| crystal | case | theory | result |
|---|---|---|---|
| gaseous Ti(CH2Ph)Cl3⁻ | doublet, anion of: (benzyl)trichlorotitanium | ωB97X-D3(BJ) | Hirshfeld charge on the Ti atom 0.31 e; Hirshfeld charge on the benzyl ligand -0.37 e; least positive Hirshfeld charge on one Cl atom -0.33 e; most positive Hirshfeld charge on one Cl atom -0.29 e; Hirshfeld spin population on the Ti atom 0.91; Hirshfeld spin population on the benzyl ligand 0.01 |
| gaseous Ti(NMe2)3(SMe)⁺ | doublet, cation of: tris(dimethylamido)(methanethiolato)titanium | ωB97X-D3(BJ) | Hirshfeld charge on the Ti atom 0.47 e; least positive Hirshfeld charge on one dimethylamido ligand 0.07 e; most positive Hirshfeld charge on one dimethylamido ligand 0.39 e; Hirshfeld charge on the methanethiolato ligand -0.02 e; Hirshfeld spin population on the Ti atom -0.06; lowest Hirshfeld spin population on one dimethylamido ligand 0.01 |